{"formula": "NiBeAs", "sg": "F-43m, No. 216", "xc": "phonons alone in r²SCAN, at 300 K", "mean free path of electrons at 300 K in r2SCAN [nm]": 5.1}
{"formula": "Ni2BeSi", "sg": "Fm-3m, No. 225", "xc": "phonons alone in r²SCAN, at 300 K", "mean free path of electrons at 300 K in r2SCAN [nm]": 10.9}
{"formula": "LaAuSiH", "sg": "P3m1, No. 156", "xc": "phonons alone in r²SCAN, at 300 K", "mean free path of electrons at 300 K in r2SCAN [nm]": 3.5}
{"formula": "B19 WIr", "sg": "Pmma", "xc": "phonons alone in r²SCAN, at 300 K", "mean free path of electrons at 300 K in r2SCAN [nm]": 7.8}
{"formula": "OsIrAl2", "sg": "Fm-3m", "xc": "phonons alone in r²SCAN, at 300 K", "mean free path of electrons at 300 K in r2SCAN [nm]": 21.2}
{"formula": "SrPd2Cd2", "sg": "I4/mmm", "xc": "phonons alone in r²SCAN, at 300 K", "mean free path of electrons at 300 K in r2SCAN [nm]": 21.1}
{"formula": "AlB2-type LuB2", "xc": "phonons alone in r²SCAN, at 300 K", "mean free path of electrons at 300 K in r2SCAN [nm]": 11.9}
{"formula": "B2 ScCu", "xc": "phonons alone in r²SCAN, at 300 K", "mean free path of electrons at 300 K in r2SCAN [nm]": 4.2}
{"formula": "NiBe2Zn", "sg": "Fm-3m", "xc": "phonons alone in r²SCAN, at 300 K", "mean free path of electrons at 300 K in r2SCAN [nm]": 10.8}
{"formula": "HfTi2Os3", "sg": "P4/mmm, No. 123", "xc": "phonons alone in r²SCAN, at 300 K", "mean free path of electrons at 300 K in r2SCAN [nm]": 58.3}
{"formula": "V2ReTc", "sg": "Fm-3m, No. 225", "xc": "phonons alone in r²SCAN, at 300 K", "mean free path of electrons at 300 K in r2SCAN [nm]": 20.2}
{"formula": "RaGa2", "sg": "P6/mmm", "xc": "phonons alone in r²SCAN, at 300 K", "mean free path of electrons at 300 K in r2SCAN [nm]": 3.8}
{"formula": "Zr2PTe2", "sg": "P-3m1, No. 164", "xc": "phonons alone in r²SCAN, at 300 K", "mean free path of electrons at 300 K in r2SCAN [nm]": 4.9}
{"formula": "Mg2Cu2GeSi", "sg": "P4/nmm, No. 129", "xc": "phonons alone in r²SCAN, at 300 K", "mean free path of electrons at 300 K in r2SCAN [nm]": 15.7}
{"formula": "LiPt2Cu", "sg": "Pmm2, No. 25", "xc": "phonons alone in r²SCAN, at 300 K", "mean free path of electrons at 300 K in r2SCAN [nm]": 18.4}
{"formula": "Ti2NbB4", "sg": "Immm", "xc": "phonons alone in r²SCAN, at 300 K", "mean free path of electrons at 300 K in r2SCAN [nm]": 12.4}